DFT results

V_N + F near the Si3N4/Si(001) interface, 0.3 Å into the amorphous Si3N4 from interface 1 by TASK (remark: one site in one model; the defect moves or rebonds away from this site; includes a wider rearrangement of the stack; the same calculation in HSE06 missed its lab check) → thermodynamic transition level ε(+2/+1) relative to the Si valence band maximum 0.02 eV
V_O+Cl near the interface of the HfO2/SiO2/Si(001) stack, 0.1 Å into the amorphous SiO2 from interface 1, the upper (001) face of Si against SiO2 by TASK (remark: one site in one model; one charge is only metastable; the passivant doesn't stay bonded at the defect; its rebonding leaves an atom further out short of a bond; its depth differs with its charge; the same calculation in HSE06 missed its lab check) → thermodynamic transition level ε(0/-1) relative to the Si valence band maximum -1.98 eV
interstitial O near the SiO2/Si(111) interface, 2.9 Å into the amorphous SiO2 from interface 1, bonded to 1 O + 1 Si at charge 0, bonded to 2 Si at charge -2 by TASK (remark: one site in one model; one charge is only metastable; includes a wider rearrangement of the stack; the same calculation in HSE06 missed its lab check) → thermodynamic transition level ε(0/-2) relative to the Si valence band maximum -0.64 eV, thermodynamic transition level ε(-1/-2) relative to the Si valence band maximum -1.36 eV
an N dangling bond (backed by two Si) with O in place of the N near the interface of Si2N2O on Si(001), 0.4 Å into the amorphous Si2N2O from interface 1 by HISS (remark: one site in one model; one charge is only metastable; the same calculation in HSE06 missed its lab check) → thermodynamic transition level ε(+2/0) relative to the Si valence band maximum -0.25 eV, thermodynamic transition level ε(+1/0) relative to the Si valence band maximum -1.18 eV
V_O near the interfaces of a ZrO2/SiO2 bilayer on Si(001), 1.8 Å into the amorphous ZrO2 from interface 3, the second interface of SiO2 with ZrO2, at a site bonded to 3 Zr by DFT (r2SCAN) (remark: one site in one model; the glass itself may hold the carrier; a lower structure may be missing; the same calculation in HSE06 missed its lab check) → thermodynamic transition level ε(+2/+1) relative to the Si valence band maximum 0.70 eV
Si4O5N2 on Si(001), Si dangling bond (backed by three Si, a model of the Pb1 centre) with Al in place of the Si near the interface, 1.1 Å into the Si from interface 2 by TASK (remark: one site in one model; a metastable level in HSE06; the same calculation in HSE06 missed its lab check) → thermodynamic transition level ε(+2/+1) relative to the Si valence band maximum 0.60 eV